Computed values

compound & symmetry & case & functional & remark & site spin magnetisation (Voronoi-cell integration) [electrons] \\
\hline
monoclinic HfO$_2$ & P2$_1$/c & pair made of O-site S and Hf-site Sc (S$_\text{O}$–Sc$_\text{Hf}$), charge 0, spin 1/2, on the O site with 3 Hf at a mean 2.08 Å, about C1 symmetry, nucleus: Hf with 6 O at 2.07 to 2.19 Å and 1 S at 2.44 Å, 2.44 Å from the atom with the most spin & DD-PBE0 on HSE06 geometries & this charge is never the stable one & -0.001 \\